Calculated properties

[PBE] Ni (nickel) (Fm-3m), substitutional Cu impurity, 1-in-27 replacement: substitution energy = 0.18 eV
[PBE+D3(BJ)] Sr2H2ClBr (P4mm), S substituting for Cl, 1 in 4 (remark: doubtful: it includes the strain energy of another functional's geometry): substitution energy = 2.77 eV
[r²SCAN] LiZn3 (P63/mmc), Ga substituting for Li, 1 in 6 (remark: doubtful): substitution energy = 0.83 eV
[LDA] SnGe (P63mc), Ga substituting for Sn, 1 in 18 (remark: doubtful: it includes the strain energy of another functional's geometry): substitution energy = -0.07 eV
[r2SCAN+rVV10+SOC] NaSrIn3P4 (P-43m), Pb at the Na position, 1-in-4 replacement (remark: doubtful: it includes the strain energy of another functional's geometry): substitution energy = 3.03 eV
[PBE] Li2Si2O5 (LS2) (P2), vanadium at the Si position, 1-in-8 replacement: substitution energy = 1.80 eV
[LDA] MgGeP2 (magnesium germanium diphosphide) (I-42d), Bi at the Ge position, 1-in-8 replacement: substitution energy = 1.86 eV
[MACE-MPA-0 (machine-learned potential)] Al2PAs (R3m), Ge at the Al position (next to 1 As and 3 P), 1-in-14 replacement: substitution energy = 1.44 eV
[PBEsol] LuCu5 (F-43m), Pd substituting for Cu (16-fold site), 1 in 20 (remark: doubtful: it includes the strain energy of another functional's geometry): substitution energy = -1.11 eV
[MACE-MPA-0 (machine-learned potential)] CrCl3, Mg substituting for Cr in a sheet, 1 in 8: substitution energy = -1.61 eV
[PBE] PtI2 (platinum diiodide) (P-1), Au at the Pt position, 1-in-12 replacement (remark: doubtful: it includes the strain energy of another functional's geometry): substitution energy = 0.24 eV
[PBE] WMoC2 (P-3m1), S at the C position, 1-in-18 replacement (remark: doubtful: it includes the strain energy of another functional's geometry): substitution energy = 0.07 eV
[PET-MAD-S 1.6 (machine-learned potential)] TiSn3S8 (R-3m), Nb at the Sn position, 1-in-12 replacement: substitution energy = -1.99 eV
[r²SCAN] CdAs2 (cadmium diarsenide) (I4122), Ga at the Cd position, 1-in-8 replacement: substitution energy = 0.55 eV
[r2SCAN+rVV10] A15 trivanadium silicide, Nb at the vanadium position, 1-in-24 replacement (remark: doubtful: it includes the strain energy of another functional's geometry): substitution energy = 0.39 eV
[PBE+D3] Se (elemental selenium) (P3121), substitutional I impurity, 1-in-27 replacement (remark: doubtful: it includes the strain energy of another functional's geometry): substitution energy = 0.71 eV